Calculated properties

1. NbWIr₂ (space group No. 47): PBEsol electronic DOS in a window of about ±0.4 eV centered on the Fermi energy 0.704 states/eV per atom
2. L12 Fe3Ga (space group Pm-3m): HSE12s (remark: doubtful: the run may have ended in a false, metastable or unconverged electronic or spin state) electronic DOS in a window of about ±0.4 eV centered on the Fermi energy 0.520 states/eV per atom, spin polarization ratio near the Fermi energy -57.68 %, largest local spin magnetic moment μ_spin 3.103 Bohr magnetons [experiment: Fe3Ga (Fm-3m): ordered moment 1.5 μB (for Fe, 298 K, site A)]
3. AuInCr4S8 (space group F-43m), neutral Cr interstitial, 28-atom cell, from the pure elements: LAK (remark: doubtful: it includes the strain energy of another functional's geometry) formation energy E_f 2.55 eV
4. Ga3Al3PSb5 (space group Pmm2), Te substituting for Sb (site 4 of 5), 1 in 10: r²SCAN lattice constant a 4.296 angstrom, lattice parameter b 4.334 angstrom, unit-cell edge length c 17.96 angstrom, mean distance between the dopant and its 4 nearest neighbours 2.748 angstrom, volume change per atom 0.954 %
5. LaGa₂ (space group No. 191): HSE06 calculated band gap 0.00 eV [experiment: band gap 0 eV (a metal, no gap)]
6. Y₃PtAl₃Si₂ (space group No. 189): r²SCAN (remark: without LO-TO splitting) maximum zone-center phonon frequency (no LO-TO splitting) 340 cm⁻¹
7. InSn₂ (space group No. 139): PBEsol (remark: doubtful) mean Fermi velocity ⟨vF⟩ 10.72 10⁵ m/s
8. Cd₄Se₃Te (space group No. 7): r²SCAN lattice constant a 8.451 angstrom, lattice parameter b 7.641 angstrom, unit-cell edge length c 8.446 angstrom